{"compound": "cubic HfV2O7", "space_group": "Pa-3, no. 205", "system": "point defect La_Hf, 1-in-4 replacement", "method": "r²SCAN+D3(BJ)-ATM", "net spin magnetic moment per cell [μB]": 1, "highest spin magnetic moment among all atomic sites [μB]": 0.053}
{"compound": "Ti2RuSi2", "system": "(100) film, about 9 Å thick (on the ordered crystal's own axes), with Hf for the outermost Ti", "method": "PBEsol", "work function φ [eV]": 4.06}